DFT results

monoclinic Ti6C2N3 in C2/m, #12
functional: r2SCAN
incompressibility: 230 GPa

orthorhombic Mn2Ta3S6 in C2221, #20
functional: r2SCAN+rVV10
theoretical band gap: 0.00 eV

hexagonal YSc2 (20-21) in P6/mmm, #191
functional: r2SCAN
surface energy σ: 1.11 J m⁻²

IrInP6 in Pn-3, (221) surface
functional: r2SCAN
surface energy σ: 0.92 J m⁻²